Simulation summary

hexagonal Ti4InAs3 (space group P6_3/mmc, No. 194) was studied in DFT-PBEsol, where its energy of formation equals -0.7 eV per atom.
Within DFT (LDA), monoclinic SrCaBi4O8 (space group Cm, No. 8) (remark: doubtful: it includes the strain energy of another functional's geometry) is found to have an energy of formation of -2.0 eV per atom.
NbTaS2Se2 (space group C2/m) was studied in DFT (LDA) (remark: doubtful: it includes the strain energy of another functional's geometry), where its energy of formation equals -1.0 eV per atom.
In the lab, AlSb (zincblende, F-43m) shows a formation enthalpy of -50.4 kJ/mol (298.15 K). Within DFT-r2SCAN, orthorhombic AlSb (aluminum antimonide) (space group Cmcm, No. 63) (remark: doubtful: it relaxed to a cell whose proportions differ from the given one's by over 8%) is found to have an energy of formation of 0.0 eV per atom.
tetragonal YCo2P2 (space group P4/nmm, No. 129) was studied in DFT-HSE06 (remark: doubtful: it includes the strain energy of another functional's geometry), where its energy of formation equals -0.9 eV per atom.
trigonal PbMg2Se2Te (space group P3m1, No. 156) was studied in MACE-MPA-0 (machine-learned potential), where its energy of formation equals -0.9 eV per atom.
Mg2Cd3SeTe4 (space group I4mm) was studied in DFT-PBEsol, where its energy of formation equals -0.5 eV per atom.
Within DFT (LDA), monoclinic SrBaO4 (space group C2/m, No. 12) (remark: doubtful: it includes the strain energy of another functional's geometry) is found to have an energy of formation of -2.2 eV per atom.
Within PBEsol+D3(BJ), trigonal CsInSnF6 (space group P312, No. 149) (remark: doubtful: it relaxed to a cell whose proportions differ from the given one's by over 8%) is found to have an energy of formation of -2.6 eV per atom.
trigonal ScCsTe2O8 (space group P-3m1, No. 164) was studied in SCAN (remark: doubtful: it includes the strain energy of another functional's geometry), where its energy of formation equals -1.7 eV per atom.
Within PET-OMat-S (machine-learned potential), orthorhombic ZrNb3AlN5 (space group Imm2, No. 44) is found to have an energy of formation of -1.1 eV per atom.
tetragonal Mn2IrNi3Ga2 (space group P-4m2, No. 115) was studied in BLYP (remark: doubtful: it includes the strain energy of another functional's geometry), where its energy of formation equals -0.2 eV per atom.
Pt3AuZn4 (space group P4/mmm) was studied in MACE-MPA-0 (machine-learned potential), where its energy of formation equals -0.5 eV per atom.
orthorhombic Eu2SnSeTe2 (space group Immm, No. 71) was studied in DFT-r2SCAN (remark: doubtful: it includes the strain energy of another functional's geometry), where its energy of formation equals -1.4 eV per atom.
trigonal Sn3Zn3Se4Te2 (space group P3m1, No. 156) was studied in DFT-PBEsol, where its energy of formation equals -0.3 eV per atom.
Within rev-vdW-DF2, monoclinic SeBr3 (space group Cm, No. 8) is found to have an energy of formation of -0.4 eV per atom.